[PBEsol ΔSCF on r2SCAN+rVV10 geometries] CoSi2(111) without adsorbates, its outer trilayer consisting of one Co plane between two Si planes, C atom (bonded to 2 H and 2 C; one of 2 alike) of intact adsorbed BuSH, at a coverage of 0.91/nm² (remark: not checked against measurements; the hole is probably overscreened in this small cell): core-level C 1s binding-energy shift (relative to C bonded to 2 H and 2 C in gaseous BuSH, the lower in binding energy of 2 such, after adding the adsorbate-free surface's work function) = -0.72 eV